Calculated properties

1. NpSi<sub>2</sub> (space group C2/c, no. 15), [010] axis strained uniaxially by +2.4%: GGA-PBEsol lattice parameter a 5.499 angstrom, lattice constant b 5.612 angstrom, lattice parameter c 7.458 angstrom, density ρ 9.071 g/cm³, mean distance to the closest neighbouring atom 2.509 angstrom, shortest Np–neighbor distance in the first coordination shell 2.971 angstrom; vs experiment: unstrained NpSi2 (ThSi2 type, I41/amd): density 9.03 g/cm³ (X-ray)